Compound & Space group & System & Functional & Result \\
\hline
tetragonal YTi$_2$Rh$_3$ & P4/mmm, No. 123 & - & DFT-PBEsol & density of states within about 0.2 eV of the Fermi level 0.780 states/eV per atom; shear modulus (Hill average) 51.87 GPa; Young's modulus (Hill average) 140.6 GPa; elastic constant C11 225.3 GPa; elastic constant C12 126.1 GPa; elastic constant C13 122.7 GPa \\
MoAgNi2 & I4/mmm & - & LAK & density of states within about 0.2 eV of the Fermi level 1.044 states/eV per atom; mean Fermi velocity 2.320 10⁵ m/s \\
tetragonal CaZn$_2$Al$_2$ & P4/mmm, No. 123 & - & rSCAN & density of states within about 0.2 eV of the Fermi level 0.263 states/eV per atom \\
TiCoPtGa & I-4m2 & at 8 GPa & BLYP & density of states within about 0.2 eV of the Fermi level 0.548 states/eV per atom; mean Fermi velocity 1.995 10⁵ m/s \\
PdTeSe & P21/m & - & DFT-HSE06 & density of states within about 0.2 eV of the Fermi level 0.362 states/eV per atom \\
orthorhombic Ga$_3$BNSb$_3$ & Amm2, No. 38 & - & vdW-DF2 & density of states within about 0.2 eV of the Fermi level 0.260 states/eV per atom; shear modulus (Hill average) 26.85 GPa; Young's modulus (Hill average) 67.65 GPa; Poisson's ratio (Hill average) 0.260; longitudinal speed of sound in a polycrystal 3.999 km/s; transverse speed of sound in a polycrystal 2.278 km/s \\
tetragonal BaAuGaGe$_2$ & I$\bar{4}$m2, No. 119 & - & r2SCAN+SOC & density of states within about 0.2 eV of the Fermi level 0.259 states/eV per atom \\
monoclinic W$_2$Nb$_2$Si$_3$Ge & Pm, No. 6 & - & DFT-PBEsol & density of states within about 0.2 eV of the Fermi level 0.479 states/eV per atom; shear modulus (Hill average) 56.27 GPa; Young's modulus (Hill average) 153.9 GPa; Poisson's ratio (Hill average) 0.367; longitudinal speed of sound in a polycrystal 5.293 km/s; transverse speed of sound in a polycrystal 2.424 km/s \\
TaV5 & Cmmm & on the lattice of TaW5 & DFT-HSE06 & density of states within about 0.2 eV of the Fermi level 1.385 states/eV per atom \\
hexagonal LuCuGe & P6$_3$mc, No. 186 & - & DFT-r2SCAN & density of states within about 0.2 eV of the Fermi level 0.124 states/eV per atom; Drude plasma energy (mean over directions) 2.196 eV; Drude plasma energy (in the basal plane) 2.465 eV; Drude plasma energy (along c) 1.522 eV; resistivity times mean free path, ρλ (mean over directions) 58.93 10⁻¹⁶ Ω m²; resistivity times mean free path, ρλ (in the basal plane) 47.83 10⁻¹⁶ Ω m² \\
CaZnSi & P4/nmm & - & AM05 & density of states within about 0.2 eV of the Fermi level 0.179 states/eV per atom \\
tetragonal Co$_2$HfSi$_2$ & I4/mmm, No. 139 & - & DFT-HSE06 & density of states within about 0.2 eV of the Fermi level 0.286 states/eV per atom \\
Ti4HfC4 & I4/m & - & DFT-r2SCAN & density of states within about 0.2 eV of the Fermi level 0.267 states/eV per atom \\
orthorhombic AgCuAu$_2$ & Pmm2, No. 25 & - & DFT-PBEsol & density of states within about 0.2 eV of the Fermi level 0.287 states/eV per atom; mean Fermi velocity 10.35 10⁵ m/s; shear modulus (Hill average) 35.63 GPa; Young's modulus (Hill average) 99.31 GPa; Drude plasma energy (mean over directions) 7.749 eV; resistivity times mean free path, ρλ (mean over directions) 9.628 10⁻¹⁶ Ω m² \\
tetragonal BaLaCuSe$_4$ & I4mm, No. 107 & - & MS1 & density of states within about 0.2 eV of the Fermi level 0.238 states/eV per atom \\
hexagonal TaIr$_3$ & P6$_3$/mmc, No. 194 & - & DFT-PBEsol & density of states within about 0.2 eV of the Fermi level 0.354 states/eV per atom \\
orthorhombic Pt$_2$CuZn & Pmm2, No. 25 & - & rMS-RPBEl & density of states within about 0.2 eV of the Fermi level 0.434 states/eV per atom; mean Fermi velocity 6.081 10⁵ m/s \\
trigonal Y$_2$HfN$_3$ & P$\bar{3}$m1, No. 164 & - & AM05 & density of states within about 0.2 eV of the Fermi level 0.183 states/eV per atom \\
hexagonal Hf$_4$AuSnN$_2$ & P$\bar{6}$m2, No. 187 & - & HISS & density of states within about 0.2 eV of the Fermi level 0.293 states/eV per atom \\
monoclinic Cu$_2$CdGeSeTe$_3$ & Cm, No. 8 & (001) biaxial strain, ε = -0.75% & optB86b-vdW & density of states within about 0.2 eV of the Fermi level 0.053 states/eV per atom \\
TiPdZnAl & F-43m & - & r2SCAN+SOC & density of states within about 0.2 eV of the Fermi level 0.461 states/eV per atom; mean Fermi velocity 4.325 10⁵ m/s \\
MgSc2Cd & Fm-3m & - & DFT-r2SCAN & density of states within about 0.2 eV of the Fermi level 0.971 states/eV per atom; mean Fermi velocity 2.620 10⁵ m/s; Drude plasma energy (mean over directions) 2.817 eV; resistivity times mean free path, ρλ (mean over directions) 18.56 10⁻¹⁶ Ω m² \\
Zr2Ga & I4/mcm & - & LAK & density of states within about 0.2 eV of the Fermi level 0.891 states/eV per atom \\
TaSi2C3 & P3m1 & +2% uniaxial strain along [0001] & AM05 & density of states within about 0.2 eV of the Fermi level 0.421 states/eV per atom; energy relative to the unstrained cell 5.871 meV/atom; uniaxial stress, positive in tension 7.882 GPa \\